delta′-Ti2N (I41/amd), V substituting for Ti, 25% V / AM05 / density of states within about 0.4 eV of the Fermi energy 0.564 states/eV per atom